{"formula": "Ti4Pt3NiGe4 (titanium platinum nickel germanide)", "sg": "#160", "xc": "r2SCAN", "E_form [eV per atom]": -0.9}
{"formula": "Cs2SrMnI2Br4", "sg": "#139", "xc": "vdW-DF-cx", "E_form [eV per atom]": -2.0}
{"formula": "HfPd6In", "sg": "P4/mmm", "xc": "PET-OMat-S (machine-learned potential)", "E_form [eV per atom]": -0.7}
{"formula": "Rb3WO3F3", "sg": "#146", "xc": "r2SCAN+D3(BJ)", "E_form [eV per atom]": -2.8}
{"formula": "CoPdSi (cobalt palladium silicide)", "sg": "#216", "xc": "HSE06", "remark": "doubtful: it includes the strain energy of another functional's geometry", "E_form [eV per atom]": -0.2}
{"formula": "Ti2W2C3 (titanium tungsten carbide)", "sg": "#139", "xc": "vdW-DF-cx", "E_form [eV per atom]": -0.4}
{"formula": "K2LiIrBr6 (potassium lithium iridium bromide)", "sg": "#164", "xc": "r2SCAN", "E_form [eV per atom]": -1.4}
{"formula": "intermetallic MoNi2", "sg": "#191", "xc": "PBEsol", "E_form [eV per atom]": -0.1}
{"formula": "TaMo2CN2", "sg": "#8", "xc": "HSE06", "remark": "doubtful: it includes the strain energy of another functional's geometry", "E_form [eV per atom]": -0.6}
{"formula": "Ga3PAs2", "sg": "#186", "xc": "PET-MAD-S 1.6 (machine-learned potential)", "E_form [eV per atom]": -0.4}
{"formula": "RbZnSbCl6", "sg": "P312", "xc": "HSE06", "E_form [eV per atom]": -1.3}
{"formula": "In2B5N6P", "sg": "R3m", "xc": "r2SCAN+SOC", "E_form [eV per atom]": -0.1}